## amorphous HfO2 with 6.7 OH per nm², carrying the product of O-H* + Mo(NMe2)4 → O-Mo(NMe2)3* + HNMe2, H2 adsorbed, 1.19 nm² cell, gas at 10 Pa
transition-state theory on r²SCAN+rVV10 results
remark: not checked against measurements; one patch of a glass that a learned potential made; the precursor's own reaction is doubtful
log10(θ) at adsorption-desorption equilibrium for the intact molecule, 250 °C, reactions ignored: -8.0

## NH-terminated TiN(111) (a full NH monolayer on the sites of the next N layer), reaction N-H* + MoOCl4 → N-MoOCl3* + HCl, 10 Pa gas pressure, 0.93 nm² cell
transition-state theory on optB88-vdW//r²SCAN+rVV10 results
remark: r2SCAN+rVV10 missed its lab check on sticking probabilities; crowded by its periodic images; its electronic state is in doubt; the adsorbed molecule is an ion; the path was followed in a higher electronic state; the saddle may be that of another motion
log10 of the site-normalized net reaction rate in s⁻¹ at 150 °C, with competing channels neglected: -11.0
log10 of the site-normalized net reaction rate in s⁻¹ at 250 °C, with competing channels neglected: -6.2
log10 of the site-normalized net reaction rate in s⁻¹ at 350 °C, with competing channels neglected: -3.0
log10 of the site-normalized net reaction rate in s⁻¹ at 450 °C, with competing channels neglected: -0.6

## amorphous SiO₂ with 4.1 OH/nm², Mo(CO)6 adsorbed on a full inhibitor layer of octylphosphonic acid (bound by OctPO3H2 + OH* → PC8H18O3* + H2O; 4.1 per nm²), less one molecule per cell,, lateral cell area: 1.45 nm²
ωB97M-V//r²SCAN+rVV10 results
remark: not checked against measurements; one patch of a glass that a learned potential made; the reference layer relaxed to a lower form; the slab has a lower form
adsorption energy for molecular (undissociated) adsorption, negative if favourable: -0.54 eV

## clean (111) facet of Cu, reaction SiH3(NSi2H6) → SiH3* + NSi2H6* at a full inhibitor layer of aniline (bound by aniline → C6H6N* + ½ H2; 5.4 per nm²), less one molecule per cell,, lateral cell area: 1.48 nm²
optB88-vdW//r²SCAN+rVV10 results
remark: not checked against measurements; the inhibitors move aside, over an unknown barrier
ETS relative to the separated reactants: 0.99 eV
activation energy from the adsorbed state: 1.50 eV
change in transition-state energy on inhibition, inhibited minus uninhibited, most favourable site on each surface: 0.42 eV

## amorphous InGaZnO₄ with 6.9 OH/nm², reaction O-H* + MoF6 → O-MoF5* + HF (with that O pulled off the surface in the product's settled form), lateral cell area: 1.16 nm²
HSE06-D3(BJ)//r²SCAN+rVV10 results
remark: not checked against measurements; one patch of a glass that a learned potential made; other bonds change too; the slab has a lower form
ΔE_rxn (separated reactants → adsorbed products): -1.79 eV
ΔE_rxn (separated reactants → separated products): -0.87 eV
ΔE_des (gaseous product): 0.92 eV

## amorphous Si3N4 with 4.3 NH2 and 4.3 NH per nm², dicobalt hexacarbonyl tert-butylacetylene adsorbed, 1.16 nm² cell, gas at 10 Pa
transition-state theory on ωB97M-V//r²SCAN+rVV10 results
remark: not checked against measurements; a lower, reacted state exists; its electronic state is in doubt; one patch of a glass that a learned potential made; the slab has a lower form
log10(θ) at adsorption-desorption equilibrium for the intact molecule, 250 °C, reactions ignored: -5.9

## bare W(110), reaction C3H7Si* → C3H7* + Si* at a full inhibitor layer of trichloro(propyl)silane (bound by Si(nPr)Cl3 → SiC3H7* + 3 Cl*; 1.3 per nm²), 1.48 nm² cell
transition-state theory on optB88-vdW//r²SCAN+rVV10 results
remark: r2SCAN+rVV10 missed its lab check on layers' densities and losses; the product can fall back, so it assumes a further step that takes 1 s; the products may lie far above their lowest places; with estimated vibrations
log10 of the site-normalized net reaction rate in s⁻¹ at 150 °C, with competing channels neglected: -14.1
log10 of the site-normalized net reaction rate in s⁻¹ at 250 °C, with competing channels neglected: -11.4
log10 of the site-normalized net reaction rate in s⁻¹ at 350 °C, with competing channels neglected: -9.6
log10 of the site-normalized net reaction rate in s⁻¹ at 450 °C, with competing channels neglected: -8.3

## amorphous Al₂O₃ at 7.2 OH·nm⁻² bearing the O-Ru(C₆H₆)(chd·H)* species left when Ru(C₆H₆)(chd) reacts with O-H* and the H goes onto the chd ring, reaction Ru(C6H6)(chd·H)* + H2 → Ru(chd·H)(H2)* + C6H6 (with the co-reactant's H-H bond parted), lateral cell area: 1.11 nm²
r²SCAN+rVV10 results
remark: not checked against measurements; a higher saddle may lie on the way; a lower path may exist; one patch of a glass that a learned potential made; the slab has a lower form
activation energy from the adsorbed state: 0.96 eV
ETS relative to the separated reactants: 0.84 eV

## Si₀.₅Ge₀.₅(100)-(2×1):H (1 H per dimer atom), reaction Si-H* + Hf(NMe2)4 → Si-NMe2* + HfH(NMe2)3 (Hf(NMe2)4 = tetrakis(dimethylamido)hafnium), 10 Pa gas pressure, 1.22 nm² cell
transition-state theory on ωB97M-V//r²SCAN+rVV10 results
remark: r2SCAN+rVV10 missed its lab check on sticking probabilities; an approximate top, which may be no true saddle; one random arrangement of the alloy; with estimated vibrations
common logarithm of the forward reaction rate coefficient (per second, from the adsorbed state) at 250 °C: 3.5

## clean (0001) facet of Co, reaction Hf(NMe2)4 → Hf(NMe2)3* + NMe2* (Hf(NMe2)4 = tetrakis(dimethylamido)hafnium) at a full inhibitor layer of butylphosphonic acid (bound by BuPO3H2 → PC4H10O3* + ½ H2; 5.4 per nm²), 10 Pa gas pressure, 1.47 nm² cell
transition-state theory on optB88-vdW//r²SCAN+rVV10 results
remark: not checked against measurements; a surface atom is drawn up, over an unknown barrier; from a constrained structure, not a true saddle; the top may be a constrained point on the way into the layer; with estimated vibrations
common logarithm of the forward reaction rate coefficient (per second, from the adsorbed state) at 250 °C: -38.6

## bare tetragonal W₂N(001) (β-Mo₂N structure type), reaction Hf(NMe2)4 → Hf(NMe2)3* + NMe2* (Hf(NMe2)4 = tetrakis(dimethylamido)hafnium), 10 Pa gas pressure, 1.46 nm² cell
transition-state theory on r²SCAN+rVV10 results
remark: this method missed its lab check on sticking probabilities; the saddle may be that of another motion; the slab has a lower form; with estimated vibrations
base-10 logarithm of the Arrhenius A factor for reaction from the adsorbed precursor state in s⁻¹ at 250 °C: 13.4
common logarithm of the forward reaction rate coefficient (per second, from the adsorbed state) at 250 °C: 8.6

## amorphous TiO₂ with 4.1 OH/nm², reaction Mo(C6H6)2 → Mo(C6H6)* + C6H6, lateral cell area: 1.46 nm²
rev-vdW-DF2//r²SCAN+rVV10 results
remark: r2SCAN+rVV10 missed its lab check on barriers; a lower path may exist; a spin crossing wasn't calculated; an electron probably moves on adsorption; one patch of a glass that a learned potential made; the adsorbed molecule is an ion; the saddle covers only part of the step; the saddle may be that of another motion
activation energy from the adsorbed state: 1.28 eV

## wurtzite CoO(0001) with 5.7 bridging OH per nm² (a model of cobalt's native oxide), reaction Ru(acac)2(CO)2 → RuC12H14O6* (in which the surface's O-H bond parts; Ru(acac)2(CO)2 = bis(acetylacetonato)dicarbonylruthenium), 1.40 nm² cell
rev-vdW-DF2//r²SCAN+rVV10 results
remark: r2SCAN+rVV10 missed its lab check on barriers; a lower, reacted state exists; this method nearly closes the oxide's gap
activation energy from the adsorbed state: 0.85 eV

## bare Mo(110), reaction MoCl5 → MoCl4* + Cl* at a full inhibitor layer of octylphosphonic acid (bound by OctPO3H2 → PC8H18O3* + ½ H2; 5.9 per nm²), less one molecule per cell,, 1.54 nm² cell, gas at 10 Pa
transition-state theory on r²SCAN+rVV10 results
remark: not checked against measurements; each molecule is taken to wait as the bound ion; from a constrained structure, not a true saddle; the adsorbed precursor is ionized, so this holds only at about one per cell; the reference layer relaxed to a lower form; the top may be a constrained point on the way into the layer; with estimated vibrations
base-10 logarithm of the Arrhenius A factor for reaction from the adsorbed precursor state in s⁻¹ at 400 °C: 12.2
common logarithm of the forward reaction rate coefficient (per second, from the adsorbed state) at 400 °C: -0.7

## clean (0001) facet of Ru, reaction Ru(tmm)(CO)3 → C7H5O3Ru* + H* (by C-H scission; Ru(tmm)(CO)3 = tricarbonyl(trimethylenemethane)ruthenium) at a full inhibitor layer of 1-octanethiol (bound by OctSH → C8H17S* + ½ H2; 5.7 per nm²), 10 Pa gas pressure, 1.57 nm² cell
transition-state theory on optB88-vdW//r²SCAN+rVV10 results
remark: not checked against measurements; from a constrained structure, not a true saddle; the inhibitors move aside, over an unknown barrier; with estimated vibrations
common logarithm of the forward reaction rate coefficient (per second, from the adsorbed state) at 250 °C: -41.2

## distorted cubic TaN(100), bare, reaction HfCpCl3 → Hf(C5H5)Cl2* + Cl* (HfCpCl3 = trichloro(cyclopentadienyl)hafnium), 10 Pa gas pressure, 1.54 nm² cell
transition-state theory on optB88-vdW//r²SCAN+rVV10 results
remark: r2SCAN+rVV10 missed its lab check on sticking probabilities; a structure isn't fully relaxed; its electronic state is in doubt; the ideal slab's distortion is peculiar to this cell
common logarithm of the forward reaction rate coefficient (per second, from the adsorbed state) at 250 °C: 4.3

## hydroxylated hexagonal La2O3(0001), with 10.0 OH per nm², reaction [C4H9S]* + Ru(tmm)(CO)3 → [C4H9S]Ru(tmm)(CO)2* + CO (Ru(tmm)(CO)3 = tricarbonyl(trimethylenemethane)ruthenium) at a full inhibitor layer of butanethiol (bound by BuSH + OH* → C4H9S* + H2O; 5.8 per nm²), 1.20 nm² cell, gas at 10 Pa
transition-state theory on optB88-vdW//r²SCAN+rVV10 results
remark: not checked against measurements; from a constrained structure, not a true saddle; the final products' energy is unknown; the slab has a lower form; the surface has many forms, and lower ones may exist; with estimated vibrations
log10 of the site-normalized net reaction rate in s⁻¹ at 150 °C, with competing channels neglected: -71.5
log10 of the site-normalized net reaction rate in s⁻¹ at 250 °C, with competing channels neglected: -58.1
log10 of the site-normalized net reaction rate in s⁻¹ at 350 °C, with competing channels neglected: -49.0

## model ruthenium native oxide, disordered RuO₂ on Ru(0001), OH density 3.8 per nm², reaction [C6H6N]* + MoCl5 → Cl* + [C6H6N]MoCl4 at a full inhibitor layer of aniline (bound by aniline + OH* → C6H6N* + H2O; 3.8 per nm²), 10 Pa gas pressure, 1.57 nm² cell
transition-state theory on r²SCAN+rVV10 results
remark: not checked against measurements; a structure isn't fully relaxed; from a constrained structure, not a true saddle; one patch of a glass that a learned potential made; the adsorbed precursor is ionized, so this holds only at about one per cell; with estimated vibrations
Arrhenius Ea of the reaction from the adsorbed state at 400 °C: 1.10 eV
base-10 logarithm of the Arrhenius A factor for reaction from the adsorbed precursor state in s⁻¹ at 400 °C: 11.0
common logarithm of the forward reaction rate coefficient (per second, from the adsorbed state) at 400 °C: 2.8

## amorphous MoO₃ with 4.1 OH/nm² (model of the native oxide on Mo), reaction Mo(PhEt)2 → C16H19Mo* + H* (by C-H scission; Mo(PhEt)2 = bis(ethylbenzene)molybdenum), lateral cell area: 1.46 nm²
rev-vdW-DF2//r²SCAN+rVV10 results
remark: not checked against measurements; one patch of a glass that a learned potential made
ΔE_rxn (separated reactants → adsorbed products): -0.52 eV

## bare Cu(111) vs. methylated a-SiO₂ as a SiOCH model (2.8 nm⁻² Si-CH₃, 1.4 nm⁻² OH), initial uptake of (benzene)(1,3-cyclohexadiene)ruthenium with no inhibitor, partial pressure of the precursor: 10 Pa
transition-state theory on optB88-vdW//r²SCAN+rVV10 (no better than guessing on published processes) results
remark: r2SCAN+rVV10 missed its lab check on sticking probabilities; first steps on ideal surfaces, not a film's selectivity; one patch of a glass that a learned potential made; the limits are for a further step that takes 1 s or no time; the slab may have a lower form; this approach missed its lab check on selectivity; uptake on Cu(111) may be too high; uptake on SiOCH may be too low
lower bound on the uptake rate on Cu(111) relative to that on SiOCH at 150 °C, as log10: 1.2
lower bound on the uptake rate on Cu(111) relative to that on SiOCH at 250 °C, as log10: 1.3
lower bound on the uptake rate on Cu(111) relative to that on SiOCH at 350 °C, as log10: 1.5
orders of magnitude by which uptake on Cu(111) is faster than on SiOCH at 150 °C, upper limit: 4.0
orders of magnitude by which uptake on Cu(111) is faster than on SiOCH at 250 °C, upper limit: 6.1
orders of magnitude by which uptake on Cu(111) is faster than on SiOCH at 350 °C, upper limit: 7.6

## Cu2O(100) with 5.6 bridging OH per nm² (a model of copper's native oxide), carrying the product of O-H* + MoOCl4 → O-MoOCl3* + HCl, reaction MoOCl3* + H2 → MoHCl3(OH)*, 1.43 nm² cell
r²SCAN+rVV10 results
remark: not checked against measurements; the precursor's own reaction is doubtful
activation energy from the adsorbed state: 1.59 eV
ETS relative to the separated reactants: 1.49 eV
ΔE_rxn (separated reactants → adsorbed products): 0.66 eV